fcc Pt by r2SCAN → density of states within about 0.2 eV of the Fermi level 1.736 states/eV per atom, mean Fermi velocity 4.315 10⁵ m/s, shear modulus (Hill average) 54.96 GPa, Young's modulus (Hill average) 154.5 GPa, elastic constant C11 332.0 GPa, elastic constant C12 242.7 GPa; vs experimental value: shear modulus 59.7 GPa, Young's modulus 171 GPa (298 K, commercially pure), C11 346 GPa (single crystal), C12 250.7 GPa (single crystal, 300 K)
fcc Ca (Fm-3m), -3% uniaxial strain along [001] by r2SCAN → density of states within about 0.2 eV of the Fermi level 1.191 states/eV per atom, energy relative to the unstrained cell 0.773 meV/atom, uniaxial stress, positive in tension -0.193 GPa
tetragonal SrAuSi3 (I4mm), under biaxial strain of +2.25% in the (001) plane, other dimensions fixed by PBEsol → density of states within about 0.2 eV of the Fermi level 0.279 states/eV per atom, mean in-plane stress, positive in tension 4.106 GPa
CoPtPd2Si4 (Pm), +1.5% uniaxial strain along [001] by PBE → density of states within about 0.2 eV of the Fermi level 0.274 states/eV per atom, energy relative to the unstrained cell 1.673 meV/atom, uniaxial stress, positive in tension 2.454 GPa
SrCu2Ga (R-3m), -1% uniaxial strain along [0001] by PBE → density of states within about 0.2 eV of the Fermi level 0.484 states/eV per atom, mean Fermi velocity 6.212 10⁵ m/s
cubic ZrSe2 (Fm-3m) by LDA (remark: doubtful) → density of states within about 0.2 eV of the Fermi level 0.540 states/eV per atom
WPI (P-6m2) by LAK → density of states within about 0.2 eV of the Fermi level 0.517 states/eV per atom
tetragonal PtHgPb4 (I422) by revTPSS → density of states within about 0.2 eV of the Fermi level 0.385 states/eV per atom
D022 VPd3 by revPBE → density of states within about 0.2 eV of the Fermi level 0.796 states/eV per atom, mean Fermi velocity 3.066 10⁵ m/s, spin polarisation near the Fermi level 39.16 %, largest spin moment on one atom 0.788 μB
monoclinic Ta2Nb2Si3Ge (Pm), under biaxial strain of +1.5% in the (001) plane, other dimensions fixed by TPSS → density of states within about 0.2 eV of the Fermi level 0.417 states/eV per atom
rhombohedral Mg3V2As3 (R32) by PBEsol → density of states within about 0.2 eV of the Fermi level 0.449 states/eV per atom, spin polarisation near the Fermi level -9.23 %, largest spin moment on one atom 1.946 μB
L10 FeNi (P4/mmm) by LDA (VWN) → density of states within about 0.2 eV of the Fermi level 0.677 states/eV per atom, spin polarisation near the Fermi level -24.55 %, largest spin moment on one atom 2.468 μB; vs experimental value: Fe0.5Ni0.5 (alloy, Fm-3m): ordered moment 2.54 μB (single crystal, for Fe, 300 K, disordered, neutron scattering)
rhombohedral CoZnTe2 (R3m) by PBEsol → density of states within about 0.2 eV of the Fermi level 0.687 states/eV per atom, mean Fermi velocity 3.501 10⁵ m/s, spin polarisation near the Fermi level -11.31 %, largest spin moment on one atom 1.269 μB
PtMn (P4/mmm), at 10 GPa, started as Cmmm by PBEsol → density of states within about 0.2 eV of the Fermi level 0.851 states/eV per atom, spin polarisation near the Fermi level 11.30 %, largest spin moment on one atom 3.413 μB; vs experimental value: PtMn (P4/mmm) at ambient pressure: ordered moment 4.3 μB (for Mn, neutron diffraction)
monoclinic HfWTi2Si4 (Pm), biaxially strained by -3% in the (001) plane by LDA → density of states within about 0.2 eV of the Fermi level 0.495 states/eV per atom
monoclinic Ag2Cu3InSn2 (Pm), +2% [010] uniaxial strain by PBEsol → density of states within about 0.2 eV of the Fermi level 0.316 states/eV per atom
WC-type MoN (P-6m2) by PBE → density of states within about 0.2 eV of the Fermi level 0.560 states/eV per atom, mean Fermi velocity 6.116 10⁵ m/s
tetragonal Na2NiCoAs2 (P-4m2), biaxially strained by -0.75% in the (110) plane by PBE → density of states within about 0.2 eV of the Fermi level 0.668 states/eV per atom, spin polarisation near the Fermi level -1.30 %, largest spin moment on one atom 1.106 μB, energy relative to the unstrained cell 0.745 meV/atom, mean in-plane stress, positive in tension -0.717 GPa
C54-TiSi2 by WC → density of states within about 0.2 eV of the Fermi level 0.373 states/eV per atom
WTaS4 (P-6m2) by LDA → density of states within about 0.2 eV of the Fermi level 0.383 states/eV per atom
rhombohedral Hg2PF (R3m), 4.5 GPa by optB88-vdW → density of states within about 0.2 eV of the Fermi level 0.163 states/eV per atom
Ir7Pt (Cmmm), +2.4% biaxial strain in the (010) plane, other dimensions held by PBEsol → density of states within about 0.2 eV of the Fermi level 1.096 states/eV per atom, energy relative to the unstrained cell 40.60 meV/atom, mean in-plane stress, positive in tension 17.93 GPa
NbAl (R-3m) by r2SCAN → density of states within about 0.2 eV of the Fermi level 0.668 states/eV per atom, mean Fermi velocity 4.989 10⁵ m/s
tetragonal HgZnAl6 (P4/mmm), biaxially strained by -2.4% in the (110) plane by r2SCAN → density of states within about 0.2 eV of the Fermi level 0.341 states/eV per atom, mean in-plane stress, positive in tension -3.253 GPa
Fe2Pt3Ni3 (Pmm2), +1.6% biaxial strain in the (001) plane by SCAN → density of states within about 0.2 eV of the Fermi level 0.511 states/eV per atom, spin polarisation near the Fermi level -44.85 %, largest spin moment on one atom 3.390 μB
orthorhombic CoNiGeSi (Pmc2_1), -1.5% [100] uniaxial strain by LDA → density of states within about 0.2 eV of the Fermi level 0.349 states/eV per atom, energy relative to the unstrained cell 0.562 meV/atom, uniaxial stress, positive in tension -0.978 GPa
Ti4Cu5Ni (P4/mmm), on the lattice of Ti4Co5Ni by PBEsol (remark: doubtful) → density of states within about 0.2 eV of the Fermi level 1.002 states/eV per atom, largest spin moment on one atom 0.464 μB
rock salt ZrN (Fm-3m) by LDA (VWN) → density of states within about 0.2 eV of the Fermi level 0.330 states/eV per atom, mean Fermi velocity 10.28 10⁵ m/s
tetragonal Zn4ZrP2Bi2 (P4/mmm) by LDA → density of states within about 0.2 eV of the Fermi level 0.281 states/eV per atom
tetragonal WGeSi (I4mm) by PBE → density of states within about 0.2 eV of the Fermi level 0.154 states/eV per atom, mean Fermi velocity 5.046 10⁵ m/s
orthorhombic ZrTiSi4 (F222), under biaxial strain of +1.6% in the (010) plane, other dimensions fixed by PBE → density of states within about 0.2 eV of the Fermi level 0.367 states/eV per atom, energy relative to the unstrained cell 9.740 meV/atom, mean in-plane stress, positive in tension 6.026 GPa
PtBi2 (I4/mmm), -1% biaxial strain in the (001) plane by optB88-vdW → density of states within about 0.2 eV of the Fermi level 0.471 states/eV per atom, energy relative to the unstrained cell 1.376 meV/atom, mean in-plane stress, positive in tension -0.962 GPa